DFT results

a-InGaZnO₄ (cooling rate 270 K/ps), Zn atom (with a share of the trapped electrons; neighbours O at 2.01, 2.02 and 2.26 Å; nearest metal Zn at 2.84 Å; 1.58 Å from the defect) at an O vacancy with one H 2.3 Å away (charge -1; as H on metal; the missing O was bonded to 2 In and 2 Zn; the metals nearest to the vacant site are Zn at 1.6 Å, In at 1.8 Å, Zn at 1.9 Å, In at 2.3 Å and Ga at 3.4 Å); LAK on r2SCAN geometries (remark: such values missed their lab check; a learned potential made the glass; it may ionize in a larger cell; metals trap two of the electrons, and in HSE06 such forms are almost never as stable as charge +1; the sign means little, as η is near 1); ⁶⁷Zn quadrupole coupling constant (C_Q): -20.1 MHz; quadrupolar asymmetry: 0.88
reaction Si2H6* + Cl* → SiH3SiH2* + HCl* on Ni-terminated δ-Ni2Si(100) (axes b < a < c) precovered with 5.7 Cl per nm², 1.05 nm² surface supercell; r2SCAN+rVV10//rev-vdW-DF2 (remark: the same calculation in rev-vdW-DF2 missed its lab check on clean surfaces' barriers); transition-state destabilization relative to the clean surface, both energies referenced to the gas (positive = less stable): 2.21 eV
cubic In₂O₃, Al replacing In next to Mo replacing In, charge +2, spin 1/2, on the In site with 6 O at a mean 2.18 Å and the In site with 6 O at a mean 2.19 Å, about C1 symmetry, nucleus: In with 6 O at 2.11 to 2.27 Å, 3.34 Å from the atom with the most spin; PBEsol on HSE06 geometries (remark: the isotropic part lacks core polarization); Fermi contact hyperfine parameter a of ¹¹⁵In: 453 MHz; ¹¹⁵In dipolar hyperfine coupling T (A∥ = A_iso + 2T): 5.02 MHz
otherwise H-covered Si(110), band of the Si-Si stretch of SiH3 bonded to Si (mixed with the motion of the slab's own bonds; one mode per cell) at the reacting site before the step SiH3* → SiH* + H2(g) (at two bonded surface atoms (Si-SiH3 and Si-H)), 1.3 nm² cell; r2SCAN+rVV10 (remark: not checked against measurements; less sure, as it couples to atoms that were held); per-cell infrared absorption intensity for light polarized normal to the surface: 0.1 km/mol
reaction MoH2(EtCp)2* → MoH2(cyclo[C(CH2CH2)CHCHCHCH])(EtCp)* + H* on Mo(110) precovered with 9.1 CO per nm², 1.75 nm² surface supercell; rev-vdW-DF2 (remark: the barrier may be far too high, as the path may not begin at the reactant's lowest pose); r(C···H) of the scissile bond in the transition structure: 1.64 Å; absolute value of the transition-state imaginary frequency, frozen slab: 732 1/cm; total net Bader charge of the adsorbed species in the TS geometry: -0.50 e; ΔZPE‡ (forward): -0.07 eV
lanthanum- and yttrium-doped Pca2_1 Hf₀.₅Zr₀.₅O₂ with the two dopants on 6.25% and 6.25% of the cation sites respectively and 3.12% of the O sites vacant for charge compensation, fully relaxed, single Hf₁₄Zr₁₄La₂Y₂O₆₂ SQS; HSE06 (remark: not checked against measurements); a: 5.281 Å; b-axis lattice parameter: 5.102 Å; lattice constant c: 5.154 Å
an intermediate of the gas-phase oxidative addition Ru(Me-amd)2(CO) + CH4 → RuH(Me-amd)2(CH3)(CO), singlet, with both the old and the new bonds; Me-amd: N,N'-dimethylacetamidinate; PW6B95-D3(BJ)//ωB97X-D3(BJ) (remark: not checked against measurements); ΔH(298 K) relative to separated reactants: -5.0 kJ mol⁻¹
h-BN (P63/mmc), Mg on B's site next to N on B's site, at the measured lattice, charge 0, spin 1/2, about C1 symmetry, nucleus: N with 3 B at 1.43 to 1.44 Å, 2.87 Å from the atom with the most spin; DD-PBE0 on HSE06 geometries; a_iso(¹⁴N): 1.25 MHz; ¹⁴N anisotropic hyperfine constant b (A∥ = a + 2b): 1.81 MHz; ¹⁴N nuclear quadrupole coupling constant: -0.28 MHz; ∫(ρ↑ − ρ↓) dV over the atom's Voronoi cell: 0.033 electrons